Calculations on ScV2O4 (space group Fd-3m) with r²SCAN yield an energy of formation of -2.95 eV per atom. With r²SCAN+rVV10, we obtain for the (110) face of In$_{3}$GaN$_{4}$ (space group Pmn2$_{1}$) a surface energy of 1.80 J/m². With r²SCAN+U, we obtain for the (110) surface of IrVO4 (space group Cmcm) (on: cation) an adsorption energy of NH3 on a metal or metalloid ion of -2.22 eV. Calculations on Pd$_{2}$GeSi (space group P2$_{1}$/m) with r²SCAN yield a calculated band gap of 0.00 eV. Calculations on Ti$_{4}$V$_{2}$Au$_{5}$C$_{5}$ (space group P6$_{3}$/mmc) with r²SCAN yield a density of 10.99 g/cm³, an energy above competing phases of 39 meV/atom, a cohesive energy of 5.79 eV/atom and a states at Fermi level of 0.35 per eV per atom. With r²SCANh, we obtain for Ti$_{4}$Sn$_{14}$IrTaO$_{40}$ (space group P$\bar{1}$) a calculated band gap with spin-orbit coupling of 1.69 eV, a density of 6.86 g/cm³ and an energy above competing phases of 30 meV/atom. With GGA-PBEsol, we obtain for indium tungstate (space group P2$_{1}$3) a net moment of 0.00 μB per atom. With r²SCAN, we obtain for GeSi9 (space group P-4) a density of 2.66 g/cm³, an energy above competing phases of 3 meV/atom and a cohesive energy of 4.59 eV/atom. With r²SCAN, we obtain for CaLa2SnO6 (space group R-3) a shear modulus of 56 GPa and a Young's modulus of 143 GPa. With r²SCAN+rVV10, we obtain for CsLuO$_{2}$ (space group P6$_{3}$/mmc) an energy of formation of -2.94 eV per atom. With DD-RSH-CAM with spin-orbit coupling, we obtain for ZnSnP2 (space group Cm) a calculated excess of the least direct gap over the band gap by DD-RSH-CAM of 0.00 eV. With r²SCAN, we obtain for V$_{6}$TcRh (space group I4/mmm) a mean energy of a set of vacancies of 3.11 eV. With r²SCAN, we obtain for the (011) face of Al$_{4}$Sn$_{3}$Ta$_{3}$S$_{20}$ (space group P1) a surface energy of 0.13 J/m². With r²SCAN, we obtain for LiZn2GaO4 (space group Pmn21) a volume of 11.3 Å³ per atom. With r²SCAN+U, we obtain for AuWSbO6 (space group C2/c) a net moment of 0.00 μB per atom. Calculations on Te on I's site in Rb2AsI5 (space group I4mm) with the study of a defect (r²SCAN+rVV10, along one configuration coordinate) yield a defect's Huang-Rhys factor of 31.0. With r²SCAN, we obtain for Ni$_{2}$RhGe$_{3}$ (space group Cmmm) an energy of formation of -0.28 eV per atom. With r²SCAN+rVV10, we obtain for HfV$_{2}$MoO$_{10}$ (space group Pc) a density of 3.97 g/cm³, an energy above competing phases of 23 meV/atom and a cohesive energy of 6.30 eV/atom. With r²SCAN, we obtain for Pb$_{3}$Hf$_{2}$O$_{10}$ (space group P2$_{1}$/c) a net moment of 0.00 μB per atom. With r²SCAN+rVV10, we obtain for the (102) face of KBa$_{4}$GaAs$_{2}$Te$_{3}$ (space group P2$_{1}$/c) a surface energy of 0.41 J/m². Calculations on Hf$_{2}$ZrO$_{6}$ (space group P2$_{1}$/c) with HSE yield a calculated band gap of 5.45 eV. With r²SCAN, we obtain for Rb2BeH4 (space group Pnma) a hole self-trapping energy of 1.14 eV and a depth of the self-trapped hole's level of 3.57 eV. Calculations on Mg$_{6}$Ir$_{2}$O$_{9}$ (space group P$\bar{3}$1m) with r²SCAN yield a volume of 10.0 Å³ per atom. With the study of adsorption in BEEF-vdW (on RPBE's structures), we obtain for the (10$\bar{1}$0) face of Pd$_{3}$Pt$_{3}$BeSb$_{2}$ (space group P$\bar{6}$2m) (slab: large) a spread of the adsorption energy of O over BEEF-vdW's ensemble of 0.24 eV, a spread of the adsorption energy of OH over BEEF-vdW's ensemble of 0.19 eV and a spread of the adsorption energy of O less that of OH over BEEF-vdW's ensemble of 0.12 eV. With r²SCAN+U, we obtain for TiV$_{2}$MoO$_{10}$ (space group P2$_{1}$) a capacity on filling it with Li of 65 mAh/g. With r²SCAN, we obtain for the (001) face of CsGdCo$_{4}$Si$_{4}$ (space group P4/mmm) a surface energy of 0.36 J/m². With r²SCAN+U, we obtain for MnAlTi$_{5}$TaO$_{16}$ (space group Cmm2) a largest atomic moment of 2.60 μB and a lead of parallel spins over the best other order of -4 meV per magnetic atom. Calculations on wurtzite-derived Mg2SbN3 (space group Cmc21) with r²SCAN+rVV10 yield an energy of formation of -0.58 eV per atom. With HSEsol, we obtain for Ba$_{12}$Zn$_{11}$Zr$_{2}$SnS$_{28}$ (space group Fmm2) a calculated band gap of 1.84 eV. Calculations on LiBaGa2AlN4 (space group P42/m) with r²SCAN+rVV10 yield a shear modulus of 85 GPa and a Young's modulus of 210 GPa. With HSE, we obtain for CsBa2Ta2O6(BO3) (space group P-421m) a calculated band gap of 3.83 eV. With r²SCAN, we obtain for AgZr$_{6}$C$_{3}$S$_{6}$ (space group P$\bar{3}$1m) a volume of 18.7 Å³ per atom.